compound; symmetry; method; remark; total magnetic moment per atom [Bohr magnetons per atom]
Ca2MgO2Br2; P3m1; r2SCAN+rVV10; -; 0.00
hexagonal STi; P6̄m2, #187; r²SCAN; -; 0.00
tetragonal Al₃LiRe₂; P4/mmm, #123; r2SCAN+rVV10; -; 0.11
monoclinic BaGa₂Pd₂; P2₁/c, #14; r²SCAN; -; 0.00
cubic Cd₃Nb; Pm3̄m, #221; r²SCAN; -; 0.00
Ni6CdSb; P4/mmm; r²SCAN; the magnetic order is undecided; 0.00
tetragonal Cu₂ErGe₂; I4/mmm, #139; r²SCAN; 4f moments left out; 0.00
orthorhombic O₅Sr₂W; Pnma, #62; r²SCAN; -; 0.00